Task: estimate the DFT (LDA) result for fcc Ar in Fm-3m (remark: doubtful).
Answer: orientationally averaged effective hole mass (harmonic average) 1.811 mₑ

Q: What does optPBE-vdW give for triclinic C$_{18}$H$_{10}$F$_3$NO$_6$S$_4$ in P$\bar{1}$?
A: The orientationally averaged effective hole mass (harmonic average) is 7.210 mₑ.

Q: What does DFT-PBEsol give for orthorhombic Ag1 Ga1 S4 Zn2 in Aem2 (remark: doubtful)?
A: The orientationally averaged effective hole mass (harmonic average) is 0.826 mₑ.

Q: What does DFT-r2SCAN give for triclinic C$_3$H$_5$N$_9$ in P$\bar{1}$ (+1% biaxial strain in the (001) plane)?
A: The orientationally averaged effective hole mass (harmonic average) is 5.612 mₑ.

Task: estimate the rVV10 result for triclinic C$_6$H$_{11}$NO$_2$ in P$\bar{1}$ (+1.5% uniaxial strain along [010]) (remark: doubtful: a label or description may not fit the structure that was computed).
Answer: orientationally averaged effective hole mass (harmonic average) 8.019 mₑ and stress along the uniaxial loading direction (positive for tension) 0.128 GPa

Q: What does DFT-PBEsol give for BaScAgSe3 in P21/m?
A: The orientationally averaged effective hole mass (harmonic average) is 0.404 mₑ.

Task: estimate the DFT-PBEsol result for Li10Zn4O9 in P42/nmc (+1.5% biaxial strain in the (001) plane, other dimensions held).
Answer: orientationally averaged effective hole mass (harmonic average) 1.718 mₑ, E$_{strained}$ − E$_{unstrained}$ 3.065 meV per atom and ⟨σ$_∥$⟩ (tension positive) 3.380 GPa

Q: What does MS-PBEl give for monoclinic Br1 Cl1 In2 Te2 in Cm?
A: The orientationally averaged effective hole mass (harmonic average) is 0.997 mₑ.

Q: What does DFT-r2SCAN give for YGeTaO6 in P312 (remark: doubtful)?
A: The orientationally averaged effective hole mass (harmonic average) is 2.172 mₑ.

Q: What does DFT-r2SCAN give for Ge3Sn2S2Te3 in R3m (remark: doubtful: the gap is so narrow that the bands may be inverted)?
A: The orientationally averaged effective hole mass (harmonic average) is 0.446 mₑ.

Task: estimate the DFT-PBEsol result for tetragonal Ba2 F1 O3 Tl1 in P4/nmm (remark: doubtful: the gap is so narrow that the bands may be inverted).
Answer: orientationally averaged effective hole mass (harmonic average) 0.795 mₑ

Task: estimate the vdW-DF-cx result for cadmium silicon phosphide chalcopyrite.
Answer: orientationally averaged effective hole mass (harmonic average) 0.272 mₑ
When it is measured, the hole mass is 0.7 m_e (chalcopyrite).

Q: What does DFT (LDA) give for trigonal Mo2 Se4 Te2 W1 in P3m1?
A: The orientationally averaged effective hole mass (harmonic average) is 0.743 mₑ.

Q: What does MS2 give for orthorhombic Cu2 S2 Se2 Si1 Zn1 in Fmm2 (at 4 GPa)?
A: The orientationally averaged effective hole mass (harmonic average) is 0.481 mₑ.

Task: estimate the DFT-r2SCAN result for MgPbSnSe3 in P3m1.
Answer: orientationally averaged effective hole mass (harmonic average) 0.182 mₑ, Voigt–Reuss–Hill shear modulus 29.33 GPa, polycrystalline Young's modulus (Hill) 75.02 GPa, single-crystal elastic constant C11 89.45 GPa and single-crystal elastic constant C12 37.10 GPa

Task: estimate the HSE06+D3 result for C6H18SSi2 in C2/c (at 6 GPa) (remark: doubtful).
Answer: orientationally averaged effective hole mass (harmonic average) 2.823 mₑ

Task: estimate the DFT-r2SCAN result for monoclinic Al2 As4 Ga4 P1 Sb1 in Cm.
Answer: orientationally averaged effective hole mass (harmonic average) 0.183 mₑ

Q: What does TASK give for Na2I3Br in C2/m (remark: doubtful)?
A: The orientationally averaged effective hole mass (harmonic average) is 1.603 mₑ.

Task: estimate the DFT-HSE06 result for hexagonal WO3 in P6/mmm (remark: doubtful).
Answer: orientationally averaged effective hole mass (harmonic average) 1.738 mₑ

Task: estimate the vdW-DF-cx result for rhombohedral Mg1 Sc2 Se6 Si1 in R$\bar{3}$.
Answer: orientationally averaged effective hole mass (harmonic average) 0.205 mₑ

Task: estimate the PBEsol+D3(BJ) result for monoclinic C$_8$H$_8$N$_2$O$_2$ in C2/c (at 4.5 GPa) (remark: doubtful).
Answer: orientationally averaged effective hole mass (harmonic average) 2.233 mₑ

Task: estimate the DFT-r2SCAN result for monoclinic Cd8 Mg2 S6 Se3 Te1 in Pm.
Answer: orientationally averaged effective hole mass (harmonic average) 0.533 mₑ

Task: estimate the DFT-PBEsol result for tetragonal Ag1 In2 Na1 Te4 in I$\bar{4}$2m (remark: doubtful: the gap is so narrow that the bands may be inverted).
Answer: orientationally averaged effective hole mass (harmonic average) 0.142 mₑ

Q: What does N12 give for orthorhombic Au1 Cs1 O1 in Cmcm (remark: doubtful)?
A: The orientationally averaged effective hole mass (harmonic average) is 2.004 mₑ.